Simulation summary

formula & space group & theory & remark & ΔE_mix vs. Pmn21 InGaSe2 and Pmn21 InAlSe2 [meV/atom] \\
\hline
monoclinic GaAlIn2Se4 & Pm & HSE03 & doubtful: it includes the strain energy of another functional's geometry & 1.923 \\